Computed values

Formula, Case, Theory, Nearest-neighbour O_ads–Ru_surf distance [Å]
atomic O adsorbed on Ru(10-15) precovered with 1.2 dmpd per nm², "1.69 nm² cell, dmpd: 2,4-dimethylpentadienyl", rev-vdW-DF2, 1.88